Formula & Symmetry & Method & Result \\
\hline
actinium oxide & P$\bar{3}$m1 & r2SCAN+rVV10 & wavenumber of the softest optical phonon 81 cm⁻¹; maximum zone-center phonon frequency with LO-TO splitting 526 cm⁻¹; total width of the hyperbolic bands 142 cm⁻¹; lowest IR-active phonon frequency 187 cm⁻¹ \\
K2AlF5 & P4/mmm & r2SCAN+rVV10 & wavenumber of the softest optical phonon 103 cm⁻¹; maximum zone-center phonon frequency with LO-TO splitting 706 cm⁻¹; total width of the hyperbolic bands 241 cm⁻¹; lowest IR-active phonon frequency 103 cm⁻¹ \\
SrMg2Cl6 & P-31m & r2SCAN+rVV10 & wavenumber of the softest optical phonon 63 cm⁻¹; maximum zone-center phonon frequency with LO-TO splitting 372 cm⁻¹; total width of the hyperbolic bands 121 cm⁻¹; lowest IR-active phonon frequency 63 cm⁻¹ \\
ScSeBr & Pmmn & r2SCAN+D4 & wavenumber of the softest optical phonon 71 cm⁻¹; maximum zone-center phonon frequency with LO-TO splitting 319 cm⁻¹; total width of the hyperbolic bands 121 cm⁻¹; lowest IR-active phonon frequency 73 cm⁻¹ \\
TaO$_2$I & Cmcm & r2SCAN+rVV10 & wavenumber of the softest optical phonon 37 cm⁻¹; maximum zone-center phonon frequency with LO-TO splitting 806 cm⁻¹ \\
Tl2InGaTe4 & I-42m & r2SCAN+rVV10 & wavenumber of the softest optical phonon 23 cm⁻¹; maximum zone-center phonon frequency with LO-TO splitting 211 cm⁻¹ \\
PdP$_4$S$_5$ & Pbca & r2SCAN+rVV10 & wavenumber of the softest optical phonon 30 cm⁻¹; maximum zone-center phonon frequency with LO-TO splitting 497 cm⁻¹ \\
CsHf$_2$Se$_3$F$_3$ & P$\bar{3}$ & r2SCAN+rVV10 & wavenumber of the softest optical phonon 14 cm⁻¹; maximum zone-center phonon frequency with LO-TO splitting 581 cm⁻¹ \\
Al(SCN)S & P$\bar{1}$ & r2SCAN+rVV10 & wavenumber of the softest optical phonon 30 cm⁻¹; maximum zone-center phonon frequency with LO-TO splitting 2235 cm⁻¹; total width of the hyperbolic bands 293 cm⁻¹; lowest IR-active phonon frequency 30 cm⁻¹ \\
InTeBr & P2$_1$/c & r2SCAN+rVV10 & wavenumber of the softest optical phonon 29 cm⁻¹; maximum zone-center phonon frequency with LO-TO splitting 224 cm⁻¹ \\
CaPbCu$_2$Te$_3$ & Pnma & r2SCAN+rVV10 & wavenumber of the softest optical phonon -47 cm⁻¹; maximum zone-center phonon frequency with LO-TO splitting 213 cm⁻¹ \\
gamma-Na2BeF4 & Pnma & r2SCAN+rVV10 & wavenumber of the softest optical phonon 59 cm⁻¹; maximum zone-center phonon frequency with LO-TO splitting 947 cm⁻¹; total width of the hyperbolic bands 309 cm⁻¹; lowest IR-active phonon frequency 172 cm⁻¹ \\
NaScSe$_2$ & R$\bar{3}$m & r2SCAN+rVV10 & wavenumber of the softest optical phonon 133 cm⁻¹; maximum zone-center phonon frequency with LO-TO splitting 307 cm⁻¹ \\
Cs2SrCl4 & Pbam & r2SCAN+rVV10 & wavenumber of the softest optical phonon 27 cm⁻¹; maximum phonon frequency ω$_{max}$ 231 cm⁻¹ \\
TlAs$_4$O$_6$(N$_3$) & P6/mmm & r2SCAN+rVV10 & wavenumber of the softest optical phonon 31 cm⁻¹; maximum zone-center phonon frequency with LO-TO splitting 2145 cm⁻¹; total width of the hyperbolic bands 217 cm⁻¹; lowest IR-active phonon frequency 48 cm⁻¹ \\
vanadium pentoxide & C2 & r2SCAN+rVV10 & wavenumber of the softest optical phonon -149 cm⁻¹; maximum zone-center phonon frequency with LO-TO splitting 1055 cm⁻¹ \\
Li$_2$IBr & P4mm & r2SCAN+D4 & wavenumber of the softest optical phonon 87 cm⁻¹; maximum zone-center phonon frequency with LO-TO splitting 361 cm⁻¹; total width of the hyperbolic bands 70 cm⁻¹; lowest IR-active phonon frequency 242 cm⁻¹ \\
cubic CsSnBr3 & Pm-3m & r2SCAN+rVV10 & wavenumber of the softest optical phonon 28 cm⁻¹; maximum zone-center phonon frequency with LO-TO splitting 162 cm⁻¹; vibrational frequency of cesium moving in phase with its own copies 28 cm⁻¹ \\
KCu$_4$Se$_4$ & Fm$\bar{3}$ & r2SCAN+rVV10 & wavenumber of the softest optical phonon 32 cm⁻¹; highest Γ-point phonon frequency without LO–TO splitting 273 cm⁻¹; vibrational frequency of potassium moving in phase with its own copies 72 cm⁻¹ \\
CsAg$_3$TiS$_4$ & P$\bar{4}$3m & r2SCAN+rVV10 & wavenumber of the softest optical phonon 39 cm⁻¹; maximum zone-center phonon frequency with LO-TO splitting 451 cm⁻¹; vibrational frequency of silver moving in phase with its own copies 78 cm⁻¹ \\
Ca$_3$AsN & Imma & r2SCAN+rVV10 & wavenumber of the softest optical phonon 21 cm⁻¹; maximum zone-center phonon frequency with LO-TO splitting 485 cm⁻¹; total width of the hyperbolic bands 86 cm⁻¹ \\
cotunnite-type calcium chloride & Pnma & r2SCAN+rVV10 & wavenumber of the softest optical phonon 44 cm⁻¹; maximum phonon frequency ω$_{max}$ 306 cm⁻¹ \\
Na$_2$CuP & Cmcm & r2SCAN+rVV10 & wavenumber of the softest optical phonon 109 cm⁻¹; maximum zone-center phonon frequency with LO-TO splitting 400 cm⁻¹; vibrational frequency of sodium moving in phase with its own copies 162 cm⁻¹ \\
Sc(N$_3$)Cl$_2$ & P$\bar{1}$ & r2SCAN+rVV10 & wavenumber of the softest optical phonon 94 cm⁻¹; maximum zone-center phonon frequency with LO-TO splitting 2321 cm⁻¹; total width of the hyperbolic bands 359 cm⁻¹; lowest IR-active phonon frequency 123 cm⁻¹ \\